First-principles data

wurtzite InSb [P63mc] | DFT-r2SCAN | theoretical direct band gap: 0.366 eV [measured: InSb (zincblende, F-43m): band gap = 0.18 eV (298 K)]
Sr2TiNbO6 [I4/m], -2% uniaxial deformation along [100] | DFT-r2SCAN | mean atomic volume: 12.4 Å³ per atom